YGeSe (I4/mmm, no. 139) / DFT-r2SCAN / electrons per atom (filled shells, Y 4d): 1.9 / electrons per atom (filled shells, Ge 4s): 1.5 / band centre from the Fermi level (filled shells, Ge 4s): -7.92 eV / electrons per atom (filled shells, Ge 4p): 2.7 / electrons per atom (filled shells, Se 4p): 4.6 / band centre from the Fermi level (filled shells, Se 4p): -2.99 eV
Sr2ZnGa4Ge3 (P-4m2, no. 115) / DFT-r2SCAN / electrons per atom (filled shells, Zn 3d): 10 / band centre from the Fermi level (filled shells, Zn 3d): -7.59 eV / electrons per atom (filled shells, Ga 4s): 1.3 / band centre from the Fermi level (filled shells, Ga 4s): -6.52 eV / electrons per atom (filled shells, Ga 4p): 2.3 / band centre from the Fermi level (filled shells, Ga 4p): -3.77 eV
H-LaBO3 / DFT-r2SCAN / electrons per atom (filled shells, La 5d): 1.0 / band centre from the valence band top (filled shells, La 5d): -3.02 eV / electrons per atom (filled shells, La 4f): 0.2 / band centre from the valence band top (filled shells, La 4f): -1.89 eV / electrons per atom (filled shells, B 2p): 1.0 / band centre from the valence band top (filled shells, B 2p): -4.18 eV
RbBi(SeO4)2 (P-3, no. 147) / DFT-r2SCAN / electrons per atom (filled shells, Rb 4p): 6.0 / band centre from the valence band top (filled shells, Rb 4p): -8.34 eV / electrons per atom (filled shells, Bi 6s): 1.9 / band centre from the valence band top (filled shells, Bi 6s): -7.70 eV / electrons per atom (filled shells, Bi 6p): 1.1 / band centre from the valence band top (filled shells, Bi 6p): -4.56 eV